Calculated properties

compound  space group  theory  result
Al2 O7 Te2  C2/c, #15  r2SCAN  nearest-neighbour Al–O distance 1.75 Å; nearest-neighbour Te–O distance 1.85 Å
Li4 O6 Tc1 Ti1  C2, #5  r2SCAN  energy above the ground-state hull 18 meV atom⁻¹; cohesive energy of the solid 5.28 eV/atom; mass density 4.15 g/cm³
Rb4 S4 Si1  P42/nmc, #137  r²SCAN+SOC  spin-orbit-induced spin splitting in the valence band 0.00 meV; VB spin-splitting coefficient α 0.00 eV Å; conduction-band spin splitting 0.00 meV; conduction-band spin-splitting constant α 0.00 eV Å
Ir1 Li2 Mn1 O6  C2, #5  r²SCAN+U  electron effective mass mn* (density of states) 6.4 m₀; electron effective density of states (Nc) at 300 K 4.1e+20 cm⁻³; energy offset of the next same-spin conduction band 0.22 eV; effective mass of a hole (m*h) 4.0 m₀; mh* (DOS) 6.5 m₀; 300 K effective density of valence-band states NV 4.1e+20 cm⁻³
O8 P2 Pu1 Rb3  C2/m, #12  r²SCAN+U  EFG Vzz (P) -2.27 ×10²¹ V/m²; η of the EFG at P 0.19
Nb2CoSi2  C2/m  r2SCAN  magnetic moment per atom 0.00 Bohr magnetons per atom
K3Na3VI8  R-3m  r²SCAN+U+rVV10  magnetic moment per atom 0.20 Bohr magnetons per atom
Ni2 Ti2 Zn3  R-3m, #166  r2SCAN  avg. Bader charge (Ti) 1.35 e; avg. Bader charge (Ni) -1.09 e; avg. Bader charge (Zn) -0.17 e
K3 Pa1 Pu2 S6  C2/m, #12  r²SCAN+rVV10  nearest-neighbour Pa–S distance 2.76 Å; nearest-neighbour Pu–S distance 2.84 Å; nearest-neighbour K–S distance 3.16 Å
Au1 O1 Rb1  I4/mmm, #139  r²SCAN+SOC  spin-orbit-induced spin splitting in the valence band 0.00 meV; VB spin-splitting coefficient α 0.00 eV Å; conduction-band spin splitting 0.00 meV; conduction-band spin-splitting constant α 0.00 eV Å
Ba3 S2 Se1  P-3m1, #164  HSE06  calculated minimum direct band gap 3.12 eV; calculated band gap with SOC 2.84 eV
TlLa(SO3)2  C2/c  r2SCAN  calculated direct gap Eg,dir with spin-orbit coupling included 3.69 eV